Calculated properties

compound, symmetry, observed, theory, result
ZnTiO₃, R3̄c, ZnTiO3 (R-3): density 5.12 g/cm³ (298 K), r²SCAN+rVV10, calculated density 5.27 g/cm^3; decomposition energy (negative if stable) 56 meV/atom; E_coh per atom 5.68 eV per atom
CaAcSb₂, P6₃/mmc, -, r2SCAN, calculated density 5.85 g/cm^3; decomposition energy (negative if stable) 62 meV/atom; E_coh per atom 3.92 eV per atom
In4AsSe, P-3m1, -, r²SCAN+rVV10, calculated density 6.62 g/cm^3; decomposition energy (negative if stable) 44 meV/atom; E_coh per atom 3.02 eV per atom; density of states at the Fermi level 0.25 per eV per atom
RbTlCdSe₃, C2/c, -, r²SCAN+rVV10, calculated density 5.50 g/cm^3; decomposition energy (negative if stable) 3 meV/atom; E_coh per atom 2.89 eV per atom